DFT results

formula & symmetry & case & method & remark & result \\
\hline
N on O's site in amorphous InGaZnO4 (cooled at 270 K/ps) & - & at an O site originally bonded to Zn at 1.93 Å, In at 2.06 Å, In at 2.13 Å, Fermi level at the conduction band minimum, against ½N2 and ½O2 & DFT (r2SCAN) & a learned potential made the glass; not checked against measurements, and a related check on crystals missed; one site in one model; includes a lasting rearrangement of the glass & E^f (q = +1) 5.40 eV \\
Ag & Fm-3m & Mo on Ag's site & r²SCAN + defect scattering theory & the functionals differ widely & Δρ$_0$/c in the dilute limit 6.04 μΩ cm per at.% \\
germanium (100) surface in the 2×1 reconstruction with one hydrogen atom at each end of every dimer & - & etch step (*Ge)GeF3 + HCl(g) → *GeH + GeClF3(g) (HCl breaking the last Ge-Ge back bond; once the site has reacted with 2 HF), 1.28 nm² supercell & RPBE//r²SCAN+rVV10 & r2SCAN+rVV10 missed its lab check on barriers; a better way to the gas may need less; other bonds change too & overall E$_a$ (max. rise from any state to a later one, incl. desorption) 1.94 eV \\
gaseous CuCl(OH2) & - & name: aquachlorocopper & binary-encounter-Bethe (BEB) theory on Hartree-Fock orbitals with an ωB97M-V threshold & not checked against measurements; its ionization threshold is unsure; Hartree-Fock's electronic state may differ from DFT's & 10 eV total electron ionisation (EI) cross-section 0.239 Å²; 12 eV total electron ionisation (EI) cross-section 0.918 Å²; 15 eV total electron ionisation (EI) cross-section 1.97 Å²; 20 eV total electron ionisation (EI) cross-section 3.59 Å²; 30 eV total electron ionisation (EI) cross-section 5.97 Å²; 50 eV total electron ionisation (EI) cross-section 8.22 Å² \\
CH$_3$C(CH)CHC(CH$_2$)CH$_2$ + O → CH$_3$C(C)CHC(CH$_2$)CH$_2$ + OH reaction with all species adsorbed on Ru(10-15) & - & - & non-spin-polarized r²SCAN+rVV10//rev-vdW-DF2 & the same calculation in rev-vdW-DF2 missed its lab check; these minima needn't be the lowest & activation barrier of the forward step, referenced to the local minimum just before the saddle point 0.564 eV; reverse E$_a$ from the product-side minimum next to the TS 0.960 eV \\
the aqueous cleavage of the Ge-O bond of GeCl3-OGeH3 (a cluster model of GeO2) by H2O2 (keeping its O-O bond) & - & 3 further explicit waters, etchant at 1 mol/L, associative path & ωB97M-V/SMD//B3LYP-D4 & this method missed its lab check & free energy of the pre-reaction complex with respect to the isolated reactants at 25 °C 31.2 kJ mol⁻¹; Gibbs free energy of the first transition state (Ge-O bond formation) relative to the separated reactants at 25 °C 48.2 kJ mol⁻¹; free-energy difference at 25 °C (first intermediate, an adduct, minus separated reactants) 31.4 kJ mol⁻¹; relative Gibbs energy of TS2 (hydrogen transfer, 25 °C, separated reactants as zero) 49.1 kJ mol⁻¹; second-intermediate free energy referenced to the free reactants (adduct, 25 °C) 40.9 kJ mol⁻¹; Gibbs energy ΔG of transition state 3 (hydrogen transfer step) with respect to infinitely separated reactants at 25 °C 47.2 kJ mol⁻¹ \\
O vacancy in a stack of amorphous Al$_2$O$_3$ sandwiched between Mo(110) electrodes, with an excess of 6.2 O per nm² & - & distance to the outermost electrode plane 6.0 Å, interface 1, in am-Al$_2$O$_3$, coordination 3 Al, sheet density 8.9×10¹³ cm⁻² & LAK & one site in one model; includes a wider rearrangement of the stack; a lone defect's would differ; not checked against measurements & defect formation energy, E$_F$ set by the metal electrode, μ from the total energy of the O$_2$ molecule 5.67 eV; scavenging energy for moving this site's O to an interstitial site inside the electrode (negative = favourable) 4.65 eV; energy to move O from this site to the nearer interface (negative if favorable) 1.02 eV \\
the gas-phase dissociative electron attachment e⁻ + GeCl3(acac) → GeCl2(acac) + Cl⁻ & - & acac: acetylacetonato & ωB97M-V//ωB97X-D3(BJ) & not checked against measurements & minimum energy thermochemically required for the reaction at 0 K -0.15 eV \\
pristine Rh(111) & - & In atom (in CH3In; bonded to C, and to 3 Rh of the surface) of reacted InMe3 (split into CH3In (on Rh) and 2 × CH3 (on Rh)), θ = 1.01 nm⁻² & RPBE ΔSCF on r²SCAN+rVV10 geometries & not checked against measurements; other products may be lower & core-level In 3d5/2 binding-energy shift (relative to In bonded to 3 C in gaseous InMe3, after adding the adsorbate-free surface's work function) -1.71 eV \\
reaction RhCp(CO)2(g) + SiHCl3(g) + 3/2 H2(g) → RhSi(s) + CpH(g) + 2 CO(g) + 3 HCl(g) & - & - & ωB97M-V with measured sublimation enthalpies and rev-vdW-DF2's formation energy of the solid & this method missed its lab check & enthalpy of reaction at 298 K 0.95 eV \\
isolated neutral Ru–Sn atom pair & - & interaction energy as a fraction of the bare internuclear repulsion, lowest state identified & scalar-relativistic r²SCAN & not checked against measurements & φ(r = 0.8 Å) 0.0153; φ(r = 0.9 Å) 0.0107; φ(r = 1 Å) 0.00769; φ(r = 1.1 Å) 0.00553; φ(r = 1.2 Å) 0.00395; φ(r = 1.3 Å) 0.00277 \\
single Rh atom on freestanding 1H-MoS$_2$ monolayer with two adjacent S vacancies in the top S layer & - & where the adatom comes to rest after approaching the upper face & r²SCAN+rVV10 & - & Bader charge of Rh -0.08 e; m$_{Hirshfeld}$(Rh) 0.73 μ_B; net spin moment 1 μ_B; shortest Rh-Mo distance 2.48 Å; shortest Rh-S distance 2.61 Å \\
gas-phase reaction HfI4 + Si(NH2)(OSiH3)3 → Hf(NH2)I3 + SiI(OSiH3)3 & - & second reactant: a molecular model of an amino group on oxide; surface modeled: silicon oxynitride & transition-state theory with Eckart tunneling on ωB97M-V//ωB97X-D3(BJ) & not checked against measurements; the pair has a much lower bound form, so the molecule may stay on the site instead; another of the model's groups binds in the highest saddle, which may lie too low & decadic logarithm of the fraction of reactive collisions in the infinite-pressure limit at 100 °C -10.6; decadic logarithm of the fraction of reactive collisions in the infinite-pressure limit at 200 °C -10.1; decadic logarithm of the fraction of reactive collisions in the infinite-pressure limit at 300 °C -9.8; decadic logarithm of the fraction of reactive collisions in the infinite-pressure limit at 400 °C -9.5 \\
H-covered Si(001)-2×1, strained by −1.5% in its plane & - & reaction C (second layer) + Si (top layer) → C (top layer) + Si (second layer) (direct exchange between the top two layers; the two bonded atoms swap places directly, with no adatom or vacancy to help), 2.29 nm² cell & rev-vdW-DF2//r²SCAN+rVV10 & not checked against measurements & energy of reaction -0.27 eV \\
reaction Ru(cyclo[CH2CHCHCHCHCH])(CO)3* → Ru(CO)3* + cyclo[CH2CHCHCHCHCH]* on Ru/Si-terminated CsCl-type RuSi(110) & - & - & harmonic transition-state theory on r²SCAN+rVV10//rev-vdW-DF2 & the same calculation in rev-vdW-DF2 missed its lab check on barriers; only an estimate, as no saddle converged & decadic logarithm of the forward rate coefficient in s⁻¹ at 200 °C 8.3; decadic logarithm of the forward rate coefficient in s⁻¹ at 300 °C 9.2; decadic logarithm of the forward rate coefficient in s⁻¹ at 400 °C 9.8; 300 °C reverse rate constant per site at unit coverages, log10(k/s⁻¹) 2.1 \\
Si at the Σ9 (221)[1-10] symmetric tilt grain boundary in fcc Cu & - & 1.3 solute atoms per nm² & DFT (PBEsol) & the same calculation in r2SCAN missed its lab check & E$_{seg}$ at the most stable site (reference: most stable site in bulk Cu, negative = bound) -0.23 eV \\